First-principles data

At the r²SCAN level, orthorhombic Pt5Ti3 (No. 72) shows a net magnetization of 0.00 μB per atom. At the r²SCAN level, monoclinic MnW4Si2 (No. 11) shows a maximum atomic magnetic moment μ_max of 3.56 μ_B, a saturation magnetization of 0.00 T, a Fermi-level spin polarization magnitude of 0.00 % and an energy gain of the FM state over the most stable alternative spin configuration of -89 meV per magnetic atom.